DFT results

DFT (r2SCAN) run on Zr₁₀Si₇ (space group P3̄1m) finished: DOS near EF (about ±0.4 eV) = 0.555 states/eV per atom
OFR2 run on Sb₂SeTe₂ (space group P2₁/m), point defect V(Sb)⁰ (next to 1 Se and 5 Te), 40 atoms per supercell, pure elements as reference (remark: doubtful: it includes the strain energy of another functional's geometry) finished: defect formation enthalpy ΔHf = 1.41 eV
DFT (PBEsol) run on La₈AuZn₂ (space group C2/m), (100) surface, film thickness 9.0 Å finished: DOS near EF (about ±0.2 eV) = 1.142 states/eV per atom
DFT (PBEsol) run on ordered Zr₀.₂₅Ti₀.₇₅Pd₃ (space group P3̄m1) finished: B0 = 204 GPa
hybrid DFT (HSE06) run on Sr₂ScTiO₆ (space group Fm3̄m) finished: DOS near EF (about ±0.4 eV) = 0.392 states/eV per atom, isotropic shear modulus μ (Hill approximation) = 89.39 GPa, VRH Young's modulus = 226.1 GPa, elastic stiffness coefficient c11 = 308.5 GPa, elastic stiffness coefficient c12 = 85.66 GPa, elastic stiffness coefficient c44 = 77.12 GPa
DFT (r2SCAN) run on FeCo₂Pt, (100)-oriented slab, roughly 7 Å in thickness, outermost Fe sites occupied by Mn finished: calculated band gap = 0.00 eV
DFT (PBEsol) run on HfScGe₂Sb₂ (space group Imma) finished: calculated band gap = 0.00 eV
DFT (PBEsol) run on Mn₂Au₉Ag (space group P4/mmm) (remark: not the ground state) finished: DOS near EF (about ±0.4 eV) = 0.483 states/eV per atom, spin polarization near EF = -41.87 %, maximum site-projected spin moment = 4.193 μB
DFT (r2SCAN) run on Sc4CN (space group C2/m), (010) surface, 6.5 Å film finished: surface energy per unit area = 1.94 J/m2
TM run on ZnPbSi (space group F-43m) finished: energy of mixing ΔE_mix (reference states: Zn₂Si and Pb₂Si, both in space group Fm3̄m) = 184.6 meV atom⁻¹
DFT (LDA) run on NiBi₃ (space group Pnma), (010) surface, film thickness 10.2 Å finished: WF = 4.40 eV
DFT (LDA) run on MnFe₃Pt (space group Fmm2) (remark: doubtful: the cells may differ in a second way, such as a distortion that only some of them made, so their differences needn't come from the stated change) finished: magnetization M = 2.06 Bohr magnetons per atom
DFT (LDA) run on TiSiO₄ (titanium orthosilicate) (space group P6₃mc) (remark: doubtful) finished: reciprocal of the direction-averaged inverse hole effective mass = 1.743 mₑ
DFT (LDA) run on Ga₂S₂Te (space group I4₁md), point defect Sb(Te), sublattice concentration 1/8 finished: net magnetic moment of the simulation cell (spin only) = 1 μB, maximum site-projected spin moment = 0.839 μB
PET-OMat-S (machine-learned potential) run on MnFe6CoB4 (space group Cmm2), neutral Fe vacancy (next to 4 B, 10 Fe and 1 Mn), 36-atom cell, from the pure elements finished: defect formation enthalpy ΔHf = 1.95 eV
r2SCAN+rVV10 run on Ca₂FeIrO₆ (space group C2/m), point defect V(Fe)⁰, 40 atoms/cell (remark: not the ground state) finished: DOS near EF (about ±0.4 eV) = 0.230 states/eV per atom, spin polarization near EF = 12.10 %, net magnetic moment of the simulation cell (spin only) = 25.78 μB, maximum site-projected spin moment = 3.982 μB
hybrid DFT (HSE06) run on A15 Ta₃Au, point defect Mn(Au), sublattice concentration 1/8 finished: substitution energy = 1.18 eV
DFT (PBEsol) run on AuCu7Sn8 (space group P-3m1), neutral Sn vacancy (site 2 of 4), 48-atom cell, from the pure elements finished: defect formation enthalpy ΔHf = 1.83 eV
r2SCAN+D4 run on AgBi₂O₃F (space group P2₁/m) finished: reciprocal of the direction-averaged inverse hole effective mass = 1.064 mₑ
DFT (r2SCAN) run on Ca₂LaGa₆ (space group P6/mmm), (101̄0) surface, film thickness 6.4 Å finished: DOS near EF (about ±0.2 eV) = 0.920 states/eV per atom
DFT (r2SCAN) run on Hf6TiMoC6N2 (space group Imm2) finished: crystallographic density Dx = 11.69 g/cm3, average nearest-neighbor distance ⟨dNN⟩ = 2.228 Å, unit cell dimension a = 6.396 Å, b-axis length = 6.400 Å, c = 9.127 Å, average nearest-neighbor distance around Mo (CN = 6) = 2.248 Å
DFT (PBEsol) run on Cr (space group Pm-3n), (111) surface, 4.2 Å film (remark: doubtful) finished: magnetization M = 0.95 Bohr magnetons per atom
DFT (PBEsol) run on TiAl₅ (space group Cmmm), (010) surface, film thickness 12.5 Å finished: surface energy per unit area = 1.08 J/m2
DFT (PBEsol) run on IrCuAl₂ (space group Cmme) finished: atomic volume = 13.3 A^3/atom
DFT (PBEsol) run on Ta₄NbMo₃ (space group Pmmm), point defect V(Ta)⁰ (next to 6 Mo, 2 Nb and 6 Ta), 32 atoms/cell finished: DOS near EF (about ±0.4 eV) = 0.935 states/eV per atom
BEEF-vdW run on K2PuCl6 (space group C2/m), (110) surface, 17.6 Å film finished: maximum site-projected spin moment = 4.332 μB
HSE06+D3(BJ) run on NbMo2ReS8 (space group Imm2), neutral S interstitial, 24-atom cell (remark: doubtful: the cells may differ in a second way, such as a distortion that only some of them made, so their differences needn't come from the stated change) finished: calculated largest eigenvalue gap in the neighborhood of the Fermi level = 0.630 eV, calculated HOMO-LUMO gap = 0.630 eV
SevenNet-0 (machine-learned potential) run on SrS₂O (space group Aea2) finished: formation energy from the elements = -1.08 eV per atom
DFT (r2SCAN) run on ordered InP₀.₆₂₅As₀.₃₇₅ (space group P3m1), point defect V(As)⁰ (site 2 of 3), 48 atoms per supercell, pure elements as reference (remark: doubtful) finished: defect formation enthalpy ΔHf = 2.71 eV
HISS+SOC run on double perovskite MgLa₂ZrO₆, (010) surface, film thickness 11.5 Å finished: electron affinity χ = 1.66 eV
HSE06+D3(BJ) run on HfZrVS₆ (space group Cm) finished: maximum site-projected spin moment = 1.077 μB
DFT (LDA) run on In3AlAs4 (space group R-3m), Sb substituting for In (site 2 of 2), 1 in 12 (remark: doubtful: it includes the strain energy of another functional's geometry) finished: substitution energy = 0.22 eV